Calculated properties

Crystal  Symmetry  Method  Result
Rb2LiAlBi2  Ibam  r²SCAN+rVV10 shifted to the HSE06 gap  real part of the refractive index for E ∥ a at 589 nm 3.62; refractive index at 589 nm for light polarized along b 3.50; n (E ∥ c, λ = 589 nm) 3.81
BaGaGe  P-6m2  r2SCAN meta-GGA  R at λ = 450 nm 34 %; R at λ = 550 nm 44 %; R at λ = 633 nm 39 %; R at λ = 650 nm 37 %
MnPd6Au  P4/mmm  r2SCAN meta-GGA  resistivity × MFP, worst axis 14.2 ×10⁻¹⁶ Ω m²
Ca2Mg(NO3)6·12H2O  R-3  r²SCAN+rVV10  average atomic basin volume of calcium from Bader analysis 11.2 Å3; average atomic basin volume of magnesium from Bader analysis 4.7 Å3; average atomic basin volume of nitrogen from Bader analysis 5.6 Å3; average atomic basin volume of hydrogen from Bader analysis 1.8 Å3; average atomic basin volume of oxygen from Bader analysis 15.8 Å3